DFT results

hexagonal HoAl₃C₃ in P6₃/mmc, No. 194; r2SCAN; mean electronic permittivity: 10.19